PBEsol gives tetragonal V₂CoNi₂Si₄ (100) (I4mm, #107) (film 5.7 angstroms in thickness) a density of states within about 0.2 eV of the Fermi level of 0.660 states/eV per atom.
r2SCAN gives C54 TiGe₂ (001) (Fddd, #70) (film 10.9 angstroms in thickness) a density of states within about 0.2 eV of the Fermi level of 0.681 states/eV per atom.
PBEsol gives the (10-10) surface of LaMn3Ge2 (P63/mmc) (7.0 Å film) (remark: doubtful) a density of states within about 0.2 eV of the Fermi level of 0.715 states/eV per atom, a spin polarisation near the Fermi level of -1.62 % and a largest spin moment on one atom of 1.973 μB.
r2SCAN gives tetragonal Mg₄Ag₅Zn (P4/mmm, #123) a density of states within about 0.2 eV of the Fermi level of 0.248 states/eV per atom.
PBEsol predicts that hexagonal CoCu₂ (11-20) (P-6m2, #187) (film 3.7 angstroms in thickness) has a density of states within about 0.2 eV of the Fermi level of 0.759 states/eV per atom and a largest spin moment on one atom of 1.912 μB.
r²SCAN+SOC predicts that the (010) surface of WRu6Al5 (Cmmm) (19.0 Å film) has a density of states within about 0.2 eV of the Fermi level of 0.526 states/eV per atom.
LDA gives tetragonal ZrS (100) (P4/nmm, #129) (film 12.5 angstroms in thickness) a density of states within about 0.2 eV of the Fermi level of 0.541 states/eV per atom.
r²SCAN+D3(BJ)-ATM predicts that rhombohedral Ba₂SrAg (11-20) (R3m, #160) (film 6.8 angstroms in thickness) has a density of states within about 0.2 eV of the Fermi level of 1.380 states/eV per atom.
PBEsol predicts that orthorhombic Zr₄Co (110) (Ibam, #72) (film 10.9 angstroms in thickness) has a density of states within about 0.2 eV of the Fermi level of 1.152 states/eV per atom.
r²SCAN+rVV10 predicts that tetragonal Ti₃WIr₂ (P4/mmm, #123) has a density of states within about 0.2 eV of the Fermi level of 0.611 states/eV per atom.
SOGGA predicts that tetragonal LaPdNiGe₂ (100) (P4/nmm, #129) (film 8.4 angstroms in thickness) has a density of states within about 0.2 eV of the Fermi level of 0.477 states/eV per atom.
HSE06 gives tetragonal Y₅PtSe₄ (100) (I4/mmm, #139) (film 6.0 angstroms in thickness) (remark: doubtful) a density of states within about 0.2 eV of the Fermi level of 0.495 states/eV per atom.